InTe [I4/mcm], Sb$_\text{In}$ center (10-fold site), 1 of 16 replaced | PBEsol | calculated E$_{gap}$ (HOMO-LUMO) 0.000 eV